gaseous Cr(C8H11)2 (C8H11 has SMILES CC1(C)C=C[CH-]C=C1), from the P212121 polymorph, 4 formula units per primitive cell / r2SCAN on an unrelaxed geometry taken from a crystal / relative energy of S = 0, referenced to S = 1 130 kJ mol⁻¹ / relative energy of S = 2, referenced to S = 1 219 kJ mol⁻¹